First-principles data

* orthorhombic PbZrO₃ (lead zirconium oxide) in Pbam, No. 55, (0 1 1) surface, terminated by O over O and O, from the bulk band edges: r²SCAN ionisation energy 6.2 eV
* rock-salt yttrium monoselenide in Fm-3m, No. 225, (1 1 1) surface, terminated by half a layer of Se over Y: r²SCAN tensile surface stress τ averaged over in-plane directions 1.3 N/m
* Cs2WS4 in Pnma, (101) surface, ending in Cs over 2 S and S: r2SCAN+rVV10 Δz of surface Cs (positive away from the slab center) -0.33 Å
* orthorhombic Ba₄PtTi₂O₁₀ in Cmce, No. 64, (0 1 0) surface, terminated by BaO over Ti: r²SCAN E_surf 0.8 J/m2
* tetragonal WO₂ (tungsten(IV) oxide) in P4₂/mnm, No. 136: r2SCAN+U site-resolved magnetic moment (W) 1.01 μ_B
* orthorhombic VOCl (vanadium(III) oxide chloride) in Pmmn, No. 59: r2SCAN+U+rVV10 calculated band gap of the monolayer 1.59 eV, calculated smallest direct gap of the isolated layer 1.65 eV
* tetragonal UAsP in P4/nmm, No. 129: r²SCAN V/N 21 Å³/atom
* cubic V₆MnGa in Pm-3, No. 200, (1 0 0) surface, terminated by half a layer of V over V₂Mn and, on the other side, terminated by half a layer of V over V₂Ga: r²SCAN averaged surface energy E_surf 2.59 J/m2, mean tensile surface stress averaged over in-plane directions 1.3 N/m
* monoclinic In₄Se₅S in C2/m, No. 12, (1 0 0) surface, terminated by InSe over Se: r2SCAN+rVV10 E_surf 0.3 J/m2
* EuCo2As2 in I4/mmm, (103) surface, ending in Co over As: r²SCAN E_surf 0.8 J/m2
* rhombohedral CdGaAsS in R3m, No. 160, C substituting for As (C_{As}): HSE (-1/0) defect level above the top of the valence band 0.04 eV, (-1/0) defect level below the bottom of the conduction band 1.35 eV
* CdInAsS in R3m, F on S's site: HSE (0/+1) defect level above the top of the valence band 0.91 eV, (0/+1) defect level below the bottom of the conduction band 0.00 eV